When the reaction CH3CH2C(C)O* → CH3CHC(C)O* + H* on Ru(10-15) is calculated with r2SCAN+rVV10//rev-vdW-DF2 (remark: not checked against measurements), the reaction energy with each species adsorbed separately is -0.40 eV.